HSE06 run on Ir6 Nb1 Ti5(001) slab (Immm), film 12.2 angstroms in thickness (remark: doubtful: it includes the strain energy of another functional's geometry) finished: surface energy σ = 2.93 J/m2
vdW-DF-cx run on H1 In1 O3 S1 (P-1) finished: formation energy from the elements = -1.07 eV atom⁻¹
r2SCAN+SOC run on Mo2 S6 Ta1, neutral S vacancy (VS) (next to 2 Mo and 1 Ta) in a sheet, 27-atom supercell finished: mean density of states in a window of roughly ±0.4 eV centred on E_F = 0.244 states/eV per atom
HSE06 run on Al6 Ir5(001) slab (Immm), film 12.7 angstroms in thickness (remark: doubtful: it includes the strain energy of another functional's geometry) finished: surface energy σ = 1.98 J/m2
LDA run on Fe4 Mg1 Mn2 N2 Zn1 (I4/mmm) finished: computed energy band gap = 0.00 eV
r²SCAN run on Ag1 Ge2 La2 Pd1 (P-6m2), Au incorporated on the Ag sublattice (AuAg), dopant: Au, 11.1% finished: unit-cell parameter a = 4.418 Å, unit-cell edge length c = 8.433 Å, average bond length at the dopant site (3 nearest neighbors) = 2.543 Å, volume change per atom = -0.087 %
PET-OMat-S+D3(BJ) (machine-learned potential) run on Ag2 Pt4 S1 Se5 (Cm) finished: isotropic aggregate V_S = 1.585 km s⁻¹, θ_D from elastic constants = 196.9 K
r²SCAN run on pyrite-type PdSe2, Ta incorporated on the Pd sublattice (TaPd), site fraction 1/8 finished: unit-cell parameter a = 6.236 Å, average bond length at the dopant site (6 nearest neighbors) = 2.558 Å, volume change per atom = -0.035 %
HSE06 run on Ge3 Pd2 Si3 Sr2 (C2) (remark: doubtful: it includes the strain energy of another functional's geometry) finished: formation energy from the elements = -0.56 eV atom⁻¹
GGA-PBEsol run on B4 Mn1(010) slab (Pnnm), film 16.0 angstroms in thickness finished: avg. NN distance r_NN = 1.756 Å, distance between the top and bottom atomic planes of the slab = 15.35 Å, minimum interatomic distance = 1.623 Å
PBEsol+U run on Ca1 O2 V1 (C2/m), Ti incorporated on the vanadium sublattice (Ti_V), site fraction 1/8 (remark: doubtful: the moment doesn't fit the electron count, so bands are partly filled on this k-mesh) finished: total magnetization of the cell = 1.125 μ_B, highest spin moment of any atom = 2.361 μ_B
GGA-PBEsol run on Al1 Sb2 Sr6 (P-62m) finished: mean density of states in a window of roughly ±0.2 eV centred on E_F = 0.854 states/eV per atom